## C6H8MnO4S2 (P21212)
r²SCAN+rVV10 results
avg. spin mag. moment per Mn (own + induced): 5 μ_B

## ZnRh6Mo (#123)
r2SCAN results
remark: metallic, and in good metals electrons carry most of the heat
ratio of bulk modulus to shear modulus: 2.02
longitudinal speed of sound: 6.04 km/s
shear sound velocity: 3.30 km/s
mean sound speed: 3.68 km/s
TD: 456 K
amorphous limit of the lattice thermal conductivity: 1.2 W/(m·K)

## Ti5Ta5Si6 (Amm2)
r2SCAN results
E_form: -0.70 eV/atom

## GaIn2Mg8 (#12)
r2SCAN results
In 5s partial density of states at the Fermi level per eV per In atom: 0.086
In 5p partial density of states at the Fermi level per eV per In atom: 0.47
Ga 4s partial density of states at the Fermi level per eV per Ga atom: 0.068
Ga 4p partial density of states at the Fermi level per eV per Ga atom: 0.48

## Al3WY3Ge2 (#189)
r2SCAN results
unscreened plasma frequency: 1.88 eV
RMS Fermi velocity: 2.87 ×10⁵ m/s
bulk resistivity × electron mean free path: 41.6 ×10⁻¹⁶ Ω m²
smallest principal plasma frequency: 1.51 eV
largest principal value of ωp: 2.47 eV
resistivity–mean free path product along the best axis: 23.6 ×10⁻¹⁶ Ω m²

## Ag7TaS6 (Cm)
r2SCAN results
E_form: -0.37 eV/atom

## CoMn3Ti4 (#47)
r2SCAN results
volume-normalized absorption cross section of a small nanosphere in water (400–700 nm): 12 μm²/μm³
volume-normalized absorption cross section of a small nanosphere in water (700–1350 nm): 6.2 μm²/μm³

## CaNiPt3O8 (R-3m)
r²SCAN+U results
ratio of bulk modulus to shear modulus: 1.81
longitudinal speed of sound: 4.43 km/s
shear sound velocity: 2.49 km/s
mean sound speed: 2.78 km/s
TD: 345 K
amorphous limit of the lattice thermal conductivity: 0.91 W/(m·K)

## Sb (#64)
r²SCAN+rVV10 results
DOS at the Fermi level: 0.085 per eV per atom

## NaSrAs (Pnma)
r²SCAN+rVV10 results
b-axis hole mass mh,b: 0.34 mₑ
hole effective mass along the a axis: 1.3 mₑ
mh* along c: 2.8 mₑ

## Zr6MoZn (I4/mmm)
r2SCAN results
C11: 164 GPa
C12: 77.8 GPa
C13: 84.3 GPa
C33: 146 GPa
C44: 56.4 GPa
C66: 45.6 GPa

## Ca2BiTaO6 (Cmc21)
r2SCAN results
atomic volume: 15.4 Å³ per atom

## Ti2TeS2 (#11)
r2SCAN results
main component Vzz of the EFG tensor at Te: -8.16 ×10²¹ V/m²
(Vxx − Vyy)/Vzz at the Te site: 1

## Co5Sc12Sb (#71)
r2SCAN results
E_form: -0.32 eV/atom

## C10H8O3 (#2)
r²SCAN+rVV10 results
modulus of elasticity in shear: 5.6 GPa
tensile modulus: 14.8 GPa
Poisson's coefficient ν: 0.33
crystal density: 1.56 g/cm³
modulus of hydrostatic compression: 13.6 GPa
elastic anisotropy index Aᵁ: 3.1

## Na2Cu7O14Se4Cl4 (#2)
r²SCAN shifted to the HSE06 gap results
direct absorption onset at α = 1 μm⁻¹: 3.21 eV
theoretical absorption onset relative to the band gap: 0.02 eV
direct absorption onset at α = 10 μm⁻¹: 3.27 eV
α_dir(589 nm): 0.00 per μm
limiting efficiency of a 0.5-micrometre-thick solar cell based on the direct absorption spectrum: 2.7 %

## Zn4Pt3MgSr2 (#115)
r2SCAN results
ρ × λ (worst axis): 20.3 ×10⁻¹⁶ Ω m²

## BaSe (Pm-3m)
r²SCAN+rVV10 results
per-atom electron population of the occupied Ba(5p) states: 6.0
occupied Ba 5p band center relative to the valence band maximum: -12.93 eV
per-atom electron population of the occupied Se(4p) states: 5.4
occupied Se 4p band center relative to the valence band maximum: -1.45 eV

## Au3Sc3Sb4 (#220)
r2SCAN results
electron DOS effective mass: 0.56 mₑ
effective DOS Nc (T = 300 K): 1.1e+19 cm⁻³
CB1–CB2 separation: 0.00 eV
effective mass of holes: 1.1 mₑ
density of states effective mass of holes: 6.0 mₑ
Nv at room temperature: 3.7e+20 cm⁻³

## In6PdCa2 (#164)
r2SCAN results
reflectivity for light of wavelength 450 nm: 56 %
reflectivity for light of wavelength 550 nm: 62 %
reflectivity for light of wavelength 633 nm: 70 %
reflectivity for light of wavelength 650 nm: 71 %

## Ce5Na3Cl18 (#174)
r²SCAN+U results
theoretical Eg (direct): 1.92 eV

## Ta6NiAu (Pm-3)
r2SCAN results
reflectance trough wavelength: 740 nm
reflectance R(λ_dip): 62 %

## double perovskite Mn2PrBaO6
r²SCAN+U results
interband imaginary permittivity ε″ at 3 eV: 0.96
interband imaginary permittivity ε″ at 5 eV: 4.9

## Cr2PaB6 (#71)
r2SCAN results
E_form: -0.61 eV/atom

## C13H9BrF5N (#7)
HSE06 results
theoretical Eg (direct): 4.87 eV
theoretical energy gap including spin-orbit interaction: 4.77 eV

## ZnRh5Mg2Si2 (#127)
r2SCAN results
interband imaginary permittivity ε″ at 3 eV: 9.8
interband imaginary permittivity ε″ at 5 eV: 6.6

## Ni2ScB4 (#71)
r2SCAN results
absolute value of the nuclear quadrupole coupling constant of nickel: 9.46 MHz
highest NQR transition frequency for Ni: 4.73 MHz

## Al4Au2Pd3 (#12)
r2SCAN results
reflectivity for light of wavelength 450 nm: 47 %
reflectivity for light of wavelength 550 nm: 42 %
reflectivity for light of wavelength 633 nm: 55 %
reflectivity for light of wavelength 650 nm: 62 %

## Ni3Sn4 (C2/m)
r2SCAN results
hyperbolic bandwidth: 0.00 eV
mean imaginary dielectric constant ε₂ due to interband transitions at wavelengths of 800 to 2500 nm: 37

## TaGdC2 (#166)
r2SCAN results
per-atom electron population of the occupied Gd(5d) states: 2.1
per-atom electron population of the occupied Gd(4f) states: 7.0
Gd 4f-band center vs. EF (occupied states): -3.82 eV
per-atom electron population of the occupied Ta(5d) states: 3.5
per-atom electron population of the occupied C(2p) states: 3.2
C 2p-band center vs. EF (occupied states): -2.68 eV

## C4H6CdClN3O3S (P-1)
r²SCAN+rVV10 results
per-atom electron population of the occupied Cl(3p) states: 5.7
occupied Cl 3p band center relative to the valence band maximum: -0.89 eV

## Ir3RuFe (#12)
r2SCAN results
total magnetic moment per atom: 0.00 μB/atom